Computed values

Na3GaS3 (P21/c), (10-2) surface / r²SCAN / valence band maximum below the vacuum level: 4.76 eV
MgTe (F-43m), Ag on Mg's site / r2SCAN+rVV10, against HSE06's band edges / acceptor CTL w.r.t. VBM: 1.09 eV / trap depth of the deepest defect level, relative to the nearest band edge: 1.09 eV
InCu₃O₆(112̄0) surface (R3̄) / r²SCAN / surface energy γ: 0.47 J/m^2
Al₆Ga₁₆In₈MgPoO₄₈ (C2) / HSEsol / cell volume per atom: 11.1 Å3/atom
olivine Mg₂SiO₄(100) surface / r²SCAN / Ead of H₂O on a metal(loid) cation: -1.34 eV / Ead of NH₃ on a metal(loid) cation: -1.42 eV / H₂O adsorption energy minus NH₃ adsorption energy on a metal/metalloid cation: 0.09 eV
wolframite-type ScTaO4 (P2/c) / r2SCAN+rVV10 / CB to CB+1 separation ΔE at the CBM k-point: 0.02 eV / minimum VB1–VB2 splitting over states near the VBM: 0.00 eV / hole effective mass in the lightest direction: 2.58 mₑ / highest hole effective mass in any crystal direction: 6.68 mₑ / magnitude of the exchange splitting of the valence band edge: 0.00 eV / energy separation to the next band at the valence band maximum: 0.24 eV
HfSc₃Si₈(113) surface (Pmm2) / LDA / surface energy γ: 1.71 J/m^2
Rb3TaO4 (I-42m) / r²SCAN / ΔHf: -2.38 eV atom⁻¹
Ge₄Se₃S (P1̄) / r2SCAN+D4 / density ρ: 4.98 g/cm3 / ΔE vs. competing phases: 21 meV per atom
RuNb8Mo3O32 (P1), (100) surface / r²SCAN (remark: may be polar) / surface energy γ: 0.87 J/m^2
Hf3GeO8 (I-42m) / derived from a search for surface states (r2SCAN) / semilocal Eg(surface)/Eg(bulk): 85 %
Hf₂ThN₃(0001) surface (P3̄m1) / r²SCAN / work function: 3.21 eV
KAsO₃ (P2₁2₁2₁) / r²SCAN / incompressibility: 23 GPa
Al₈BeZn₁₅Cu₈S₃₂ (I4̄) / B3LYP / cell volume per atom: 19.9 Å3/atom
Cu₂RhZr(111) surface (I4/mmm) / r2SCAN+rVV10 / surface energy γ: 2.27 J/m^2
BiInTe (P-3m1) / HSE / density ρ: 6.60 g/cm3 / ΔE vs. competing phases: 27 meV per atom
ScCuTe₂ (C2/m) / the study of doping limits (r2SCAN+rVV10, against HSE06's band edges) / E_CBM − E_pin for n-type doping: 0.718 eV / p-type Fermi level limit above Ev: -0.55 eV
RhSbSe(201) surface (P2₁3) / r²SCAN / surface energy γ: 1.24 J/m^2
arsenopyrite-type FeSbS / r²SCAN / density ρ: 7.05 g/cm3 / ΔE vs. competing phases: 114 meV per atom / cohesive energy per atom: 3.64 eV atom⁻¹ [observed: density = 6.72 g/cm³ (gudmundite, mineral, specific gravity)]
La₅As₄Se (Immm) / r2SCAN+rVV10 / ΔHf: -1.96 eV atom⁻¹
Mn₂Li₂O₃ (R3̄m), neutral vacancy on the O sublattice (V_O), O-rich chemical potentials / r2SCAN+U / ΔEf: 5.30 eV
Sc₆S₅(131) surface (C2/m) / r2SCAN+rVV10 / surface energy γ: 0.88 J/m^2
BiSn₂Te (R3̄m) / r2SCAN+rVV10 / density ρ: 7.71 g/cm3 / cohesive energy per atom: 3.05 eV atom⁻¹ / DOS at EF: 0.608 per eV per atom
CuGeF₆ (I4/mmm) / r²SCAN / maximum local magnetic moment: 0.82 μ_B / spontaneous magnetization: 0.11 T / magnetic energy difference ΔE = E_other − EFM (lowest-energy other order): 7 meV per magnetic atom
GeSiS4 (P21/c), (100) surface / r2SCAN+rVV10 / valence band maximum below the vacuum level: 6.64 eV
Ir₇Fe₅ (Cmmm) / r²SCAN / modulus of rigidity: 135 GPa / modulus of elasticity in tension: 347 GPa
In₂TaTi₃C₂ (P3m1) / r2SCAN+rVV10 / total magnetic moment per atom: 0.00 Bohr magnetons per atom
FeZr₃Si₃ (C2/m) / r²SCAN / cell volume per atom: 16.7 Å3/atom
chalcopyrite BeGeP₂ / HSE / theoretical min. direct gap: 1.90 eV / density ρ: 3.43 g/cm3 / ΔE vs. competing phases: -39 meV per atom
Mg2HgCdS4 (I-4) / DD-r2SCANH with spin-orbit coupling / difference between the lowest direct and fundamental band gaps (E_dir − Eg) in DD-r2SCANH: 0.00 eV
L21 AlZrPd₂, neutral vacancy on the Pd sublattice (V_Pd), Pd-rich chemical potentials / r²SCAN / ΔEf: 1.21 eV
Ni₉Hf₂Mg(0001) surface (R3̄m) / r²SCAN / ΔE_S* (r2SCAN): -2.76 eV